First-principles data

strained cells' stresses (r²SCAN+rVV10) predicts that LaY$_{3}$S$_{6}$ (P2$_{1}$/m) has a longitudinal modulus C$_{L}$ as entered in AMSET of 126 GPa. HSE06 predicts that Ag2MgGeO4 (Pc) has a calculated direct band gap of 2.32 eV.